Calculated properties

polar Pca2₁ phase of HfO2 with 3.12 cat.% La and 3.12 cat.% Nb, 0 GPa, Hf30LaNbO64 quasirandom supercell, single configuration, single domain, 1-axis on the long axis, 3-axis on the polarization vector as defined from cubic fluorite
functional: r²SCAN+rVV10
remark: not checked against measurements
elastic constant C11: 384 GPa
elastic constant C22: 407 GPa
elastic constant C33: 389 GPa
elastic constant C23: 134 GPa
elastic constant C13: 113 GPa
elastic constant C12: 151 GPa

substitutional Mn on the Zr site in freestanding 1T-ZrS2 monolayer
functional: dielectric-dependent range-separated hybrid r²SCAN
remark: the defect holds the carrier little better than the perfect sheet does; one charge is never the lowest in HSE06 (negative U); such values missed their lab check
transition level above valence band (+1/0): 0.08 eV
transition level below conduction band (+1/0): 2.78 eV
transition level relative to the vacuum level (+1/0): -7.43 eV

aqueous reaction of the HF2⁻ ion with ZrF3-NHZr(OH)3 (a model cluster for the oxidised surface of zirconium nitride) that breaks the Zr–N bond, extra explicit waters: 3, etchant: 1 M, path: new group binds to the metal first
functional: ωB97M-V/C-PCM//B3LYP-D4
remark: this method missed its lab check; includes the metal's uptake of water; the metal may hold too few waters; forms with a further bridge, which can be much lower, were left out
Gibbs energy of the reactant complex relative to the separated reactants (25 °C): -167.4 kJ/mol
Gibbs energy of the first transition state relative to the separated reactants (Zr-F forms, 25 °C): -161.7 kJ/mol
Gibbs energy of the first intermediate relative to the separated reactants (with the bond whole and a new group other than water on the metal, 25 °C): -254.6 kJ/mol
Gibbs energy of the second transition state relative to the separated reactants (Zr-F forms, 25 °C): -195.4 kJ/mol
Gibbs energy of the second intermediate relative to the separated reactants (with the bond whole and a new group other than water on the metal, 25 °C): -296.7 kJ/mol
Gibbs energy of the third transition state relative to the separated reactants (Zr-N breaks, 25 °C): -201.7 kJ/mol

surface reaction Al(CH3)3(ads) → Al(CH3)2(ads) + CH3(ads) on Ru(0001) at an initial CH3 coverage of 5.9 nm⁻², supercell area of 1.02 nm²
functional: harmonic transition-state theory on r²SCAN+rVV10//rev-vdW-DF2
remark: the same calculation in rev-vdW-DF2 missed its lab check on clean surfaces' barriers; the layer rearranges into a higher form than its reference, and a lower one may exist; may be too fast, as any rise to the separated fragments isn't counted
log10 of the forward rate constant in s⁻¹ (200 °C): 10.0
log10 of the forward rate constant in s⁻¹ (300 °C): 10.7
log10 of the forward rate constant in s⁻¹ (400 °C): 11.1
log10 of the reaction probability per collision from the gas (300 °C, if the layer doesn't block it): 0.0

Si (Fd-3m), Sn on Si's site at the perfect screw dislocation, Burgers vector 1/2⟨110⟩, line along ⟨110⟩, core structure: glide set, reconstructed with a double period, one defect per 15.4 Å of line
functional: HSE06 on r²SCAN geometries
remark: the same calculation in r2SCAN missed its lab check
binding energy to the dislocation (positive if they attract, Fermi level 0.22 eV above the valence band): 0.30 eV
binding energy to the dislocation (positive if they attract, Fermi level 0.95 eV above the valence band): 0.30 eV

clean (111) surface of iridium, C atom (in CH3; bonded to 3 H, and to Ir of the surface) of reacted AlHMe2 (split into CH3Al (on Ir), H (on Ir) and CH3 (on Ir)), at a coverage of 0.98/nm²
functional: PBEsol ΔSCF on r²SCAN+rVV10 geometries
remark: not checked against measurements; other products may be lower
core-level C 1s binding-energy shift (relative to C bonded to 3 H and Al in gaseous AlHMe2, after adding the adsorbate-free surface's work function): -1.28 eV

alpha-quartz SiO2 (P3221), Al on Si's site next to C on Si's site, charge -1, atom: O with 1 C at 1.32 Å and 1 Al at 1.77 Å, 1.3 Å from the defect
functional: HSE06 ΔSCF on r²SCAN geometries
remark: such values missed their lab check
core-level O 1s binding-energy shift (relative to the perfect crystal): -1.48 eV

disilicon dinitride oxide (Si2N2O) (Cmc21, orthorhombic), F_{O} center, charge +1, atom: Si with 3 N at 1.68 to 1.69 Å and 1 F at 1.79 Å, 1.8 Å from the defect
functional: r²SCAN ΔSCF
remark: such values missed their lab check; the frozen core may make Si's shifts 10 to 20% too large
core-level Si 2p binding-energy shift (relative to the perfect crystal): 1.47 eV
initial-state part of the Si 2p shift (relative to the perfect crystal): 1.52 eV
final-state (screening) part of the Si 2p shift (relative to the perfect crystal): -0.05 eV

gas-phase reaction Sn(OMe)2 → SnH(OMe) + HCHO
functional: ωB97M-V//PBE0-D3(BJ)
remark: not checked against measurements; the saddle lies below the separated products
activation enthalpy at 298 K (one step): 142.7 kJ/mol
Gibbs energy of activation at 298 K and 1 bar (one step): 142 kJ/mol
Gibbs energy of activation at 500 K and 1 bar (one step): 141 kJ/mol
Gibbs energy of activation at 700 K and 1 bar (one step): 140 kJ/mol

bare molybdenum(110), HfCl4 adsorbed on a full inhibitor layer of aniline (bound by aniline → C6H6N* + ½ H2; 2.6 per nm²), lateral cell area 1.54 nm², under 10 Pa of gas
functional: transition-state theory on optB88-vdW//r²SCAN+rVV10
remark: not checked against measurements; with estimated vibrations
log10 of the equilibrium fractional coverage by the intact molecule, ignoring reactions (250 °C): -7.4

4H-silicon carbide (P63mc, hexagonal), W_{Si} center, Si_k site, net magnetic moment 1 μB when the charge is +1 and 2 μB when it is 0
functional: hybrid DFT (HSE06)
remark: such barriers missed their lab check, and real ones can be far lower
classical capture barrier from the configuration-coordinate curves (electron capture at charge +1): 1.27 eV
Marcus capture barrier (electron capture at charge +1): 0.95 eV
Marcus capture barrier (hole capture at charge 0): 1.41 eV

Si–Si bond cleavage by aqueous F⁻ at the (100)-like SiH(OH)-Si edge site of the H-terminated Si10 cage cluster, 3 extra explicit H2O, [etchant] = 1 M, associative pathway
functional: LC-ωPBE-D3(BJ)/SMD//B3LYP-D4
remark: this method missed its lab check; no saddle was found, so a constrained structure stands in for it
Gibbs energy of the second transition state relative to the separated reactants (Si-Si breaks, 25 °C): 68.9 kJ/mol

the 180° domain wall on (10-10) in R3c LiTaO3, the X wall, at +1% biaxial strain across the polar axis
functional: DFT-PBEsol
wall width 2ξ of a tanh profile: 2.3 Å

bare NiSi(010), in the setting Pnma, whose b is the shortest axis, F atom (bonded to Si of the surface; one of 3 alike) of reacted ClF3 (split into Cl (on Si) and 3 × F (on Si)), coverage 0.89 per nm²
functional: r²SCAN ΔSCF on r²SCAN+rVV10 geometries
remark: not checked against measurements; the thin slab distorts; the surface is metastable, as it has a lower form; other products may be lower
core-level F 1s binding-energy shift (relative to F bonded to Cl in gaseous ClF3, the mean over its unlike such atoms, after adding the adsorbate-free surface's work function): -3.61 eV
initial-state part of the F 1s shift (relative to F bonded to Cl in gaseous ClF3, the mean over its unlike such atoms, after adding the adsorbate-free surface's work function): -1.57 eV
final-state (screening) part of the F 1s shift (relative to F bonded to Cl in gaseous ClF3, the mean over its unlike such atoms, after adding the adsorbate-free surface's work function): -2.04 eV

Al13Ru4 (C2/m, monoclinic)
functional: r²SCAN+rVV10//rev-vdW-DF2
remark: not checked against measurements
harmonic free energy of formation at 200 °C: -0.539 eV/atom
harmonic free energy of formation at 300 °C: -0.536 eV/atom
harmonic free energy of formation at 400 °C: -0.533 eV/atom

the 180° domain wall on (21-30) in wurtzite AlN, an IDB* with a kink every 2½ cells, whose step moves those kinks, at +4% biaxial strain across the polar axis
functional: r²SCAN+rVV10
remark: not checked against measurements
wall energy: 235.7 mJ/m²
barrier for the whole wall to move one step: 128.7 mJ/m²
field that removes the barrier for the whole wall to move at 0 K: 20 MV/cm
change in polarization across the wall: 232.2 μC/cm²